DFT results

We ran HSE06 on Ga8AsP7 (space group F-43m) and found that its E_f is -0.51 eV per atom.
We ran r2SCAN+rVV10 on Cd3ZnTe4 (space group I-42m) and found that its E_f is -0.52 eV per atom.